Computed values

[r2SCAN+rVV10] MoGe2 (001)/monoclinic ZrO2 (11-1) interface (remark: this method failed a lab check: work of separation): work of separation (WoS) = 1.65 J/m²
[r2SCAN+rVV10 with HSE06 band edges] SiC (110) (F-43m) grown on TlF (100): hole barrier from SiC into TlF = 0.87 eV, electron barrier from TlF into SiC = -0.40 eV